Formula; Space group; System; Theory; Result
chalcopyrite AgInS2; I-42d, No. 122; substitutional cobalt on the indium site, substitution level 1/8; M11; "computed energy gap between occupied and unoccupied states 5.748 eV; total spin moment m_s of the cell 4 μ_B; largest atomic spin magnetic moment 3.098 μ_B"
Cd2OS; P3m1, No. 156; neutral native cadmium interstitial, 36-atom supercell; MGGAC; computed energy gap between occupied and unoccupied states 0.000 eV
ordered Ge0.4Si0.6; Imma, No. 74; neutral germanium-site vacancy (next to 2 Ge and 2 Si), 50-atom supercell; HSE06; computed energy gap between occupied and unoccupied states 0.000 eV
rock-salt SnSe; -; substitutional silicon on the selenium site, substitution level 1/16; PBEsol; computed energy gap between occupied and unoccupied states 0.000 eV
MgScCrS4; Imma, No. 74; substitutional titanium on the scandium site, substitution level 1/4; HISS; "computed energy gap between occupied and unoccupied states 2.616 eV; total spin moment m_s of the cell 13 μ_B; largest atomic spin magnetic moment 3.010 μ_B"
Rb6HgS4; P63mc, No. 186; substitutional gold on the mercury site, substitution level 1/4; PBE0-1/3; "computed energy gap between occupied and unoccupied states 1.989 eV; total spin moment m_s of the cell 1 μ_B; largest atomic spin magnetic moment 0.287 μ_B"
β-MoSi2; -; substitutional tin on the silicon site, substitution level 1/18; r2SCAN; computed energy gap between occupied and unoccupied states 0.062 eV
Zr6O11; Pmm2, No. 25; substitutional niobium on the zirconium site (site 3 of 6), x_Nb = 8.33%; CAM-B3LYP; "computed energy gap between occupied and unoccupied states 4.016 eV; total spin moment m_s of the cell 1 μ_B; largest atomic spin magnetic moment 0.561 μ_B"
Sc2S3; R-3, No. 148; neutral scandium-site vacancy (site 1 of 3), 30-atom supercell; HSE06; computed energy gap between occupied and unoccupied states 0.000 eV
pyrite-type PdN2; Pa-3, No. 205; -; rev-vdW-DF2; computed energy gap between occupied and unoccupied states 0.029 eV
GeSi11; C222; neutral Si vacancy (site 3 of 5), 24-atom cell; HSE06; computed energy gap between occupied and unoccupied states 0.000 eV
M-type LuTaO4; -; substitutional tellurium on the tantalum site, substitution level 1/4; DD-RSH-CAM; "computed energy gap between occupied and unoccupied states 2.523 eV; total spin moment m_s of the cell 1 μ_B; largest atomic spin magnetic moment 0.228 μ_B"